First-principles data

Task: estimate the OFR2 result for Sn at the Se position (SnSe) in zincblende mercury(II) selenide in #216 (25% Sn) (remark: doubtful).
Answer: net spin moment of the cell 0.464 μB and largest spin moment on one atom 0.097 μB

Q: What does HSE06 give for Ga at the Pb position (GaPb) in La5Pb3S in #193 (1 in 12)?
A: The substitution energy is 0.81 eV.

Task: estimate the HSE06 result for Co4CuNi4Ru5 in #6.
Answer: calculated band gap 0.00 eV

Q: What does r2SCAN+D3(BJ) give for a neutral H interstitial defect (H_i) in Mo2S3Te in #10 (24-atom cell, from the pure elements)?
A: The defect formation energy is 1.33 eV.

Q: What does WC give for GaMnRh2 in #225?
A: The net moment is 1.02 μB per atom.

Task: estimate the r2SCAN result for neutral Zr on the Ni site (ZrNi) in GaNi4Zr in #216 (24-atom cell).
Answer: mean outward shift of the defect site's first shell of neighbours 0.039 Å and largest shift of a host atom 0.150 Å

Task: estimate the PBEsol+D3(BJ) result for the (001) surface of MgZnS2 in Pnma (6.9 Å film) (remark: doubtful: it includes the strain energy of another functional's geometry).
Answer: surface energy 0.68 J/m²

Q: What does HSE12s give for vanadium at the Nb position in Cs2F5NaNbO in #107 (1 in 4) (remark: doubtful: the run may have ended in a false, metastable or unconverged electronic or spin state)?
A: The net spin moment of the cell is 2 μB.

Task: estimate the r2SCAN+rVV10 result for As at the S position (AsS) (site 1 of 2) in Cu2Ga2S3Te in #5 (1 in 12) (remark: doubtful).
Answer: net spin moment of the cell 0.273 μB and largest spin moment on one atom 0.057 μB

Task: estimate the GAM result for a neutral Ru vacancy (VRu) (site 2 of 4) in Co3NiRu2 in #6 (36-atom cell, from the pure elements) (remark: doubtful: it includes the strain energy of another functional's geometry).
Answer: defect formation energy 2.42 eV

Q: What does mBEEF give for W at the Zr position (WZr) (site 1 of 2) in HfN4TiZr2 in #99 (1 in 8) (remark: doubtful: it includes the strain energy of another functional's geometry)?
A: The substitution energy is 4.05 eV.

Task: estimate the LDA result for P substituting for C (site 2 of 2) in Si8C7Ge in F-43m (1 in 28) (remark: doubtful).
Answer: net spin moment of the cell 0.000 μB and largest spin moment on one atom 0.000 μB

Q: What does HSE06 give for the (110) surface of Hf2TaNi in P4/mmm (8.8 Å film) (remark: doubtful: it includes the strain energy of another functional's geometry)?
A: The surface energy is 1.92 J/m².

Q: What does PET-MAD-S 1.6 (machine-learned potential) give for Au2PdZn6 in #12?
A: The lowest optical phonon at the zone centre (negative if imaginary) is 61.92 cm⁻¹.

Task: estimate the HSEsol result for LaRhSb2 in P4/nmm.
Answer: density of states within about 0.2 eV of the Fermi level 0.538 states/eV per atom

Q: What does PET-OMAD-S (machine-learned potential) give for an AgAuGaSc(110) slab in #216 (9.2 Å film)?
A: The surface energy is 1.08 J/m².

Task: estimate the HSE06 result for the (11-20) surface of wurtzite MnTe in P63mc (6.6 Å film) (remark: not the ground state).
Answer: net moment 2.50 μB per atom

Q: What does optB86b-vdW give for Ir at the Zn position (IrZn) in stannite CZGeS (1 in 4) (remark: doubtful: it includes the strain energy of another functional's geometry)?
A: The substitution energy is 2.67 eV.

Task: estimate the HSE06 result for a neutral Pt vacancy (VPt) (site 4 of 5) in MoNbPt14 in #123 (32-atom cell).
Answer: density of states within about 0.4 eV of the Fermi level 0.587 states/eV per atom

Q: What does MACE-MPA-0+D3(BJ) (machine-learned potential) give for Bi at the Si position (BiSi) in InSiTe3 in #162 (1 in 6)?
A: The substitution energy is 0.93 eV.

Q: What does AM05 give for FeLiO6Pb2 in #146?
A: The density of states within about 0.4 eV of the Fermi level is 0.322 states/eV per atom, the spin polarisation near the Fermi level is -65.83 % and the largest spin moment on one atom is 1.371 μB.

Task: estimate the HSE06 result for a GeSi5(010) slab in #11 (3.9 Å film, hydrogen-capped).
Answer: ionization potential 5.47 eV

Q: What does PBEsol give for a rocksalt uranium monoantimonide(001) slab (15.2 Å film) (remark: doubtful)?
A: The density of states within about 0.2 eV of the Fermi level is 3.479 states/eV per atom and the spin polarisation near the Fermi level is 86.94 %.

Task: estimate the PBEsol result for In at the Mo position (In_Mo) in Mo2S8VZr in #44 (1 in 4) (remark: doubtful: it includes the strain energy of another functional's geometry).
Answer: substitution energy 4.94 eV